Calculated properties

Q: What does MACE-MPA-0 (machine-learned potential) give for LaCu2In3 (P6/mmm)?
A: The elastic stiffness constant C44 is 36.64 GPa, the Poisson's ratio νH in the Hill approximation is 0.301, the polycrystalline P-wave velocity is 3.825 km s⁻¹, the shear sound speed (polycrystalline) is 2.039 km s⁻¹ and the Debye temperature from elastic constants is 242.1 K.

Q: What does DFT (PBEsol) give for TiScP2 (#123) (remark: without LO-TO splitting)?
A: The highest optical phonon frequency at Γ is 414 cm-1.

Task: estimate the DFT (PBEsol) result for Al4GeHfO10 (#38) (P = 5 GPa).
Answer: calculated minimum direct band gap 4.085 eV

Q: What does hybrid DFT (HSE06) give for Al2NiRh (#123)?
A: The density of states N(E) averaged over approximately EF ± 0.2 eV is 0.291 states/eV per atom and the average band velocity magnitude at EF is 6.063 10⁵ m/s.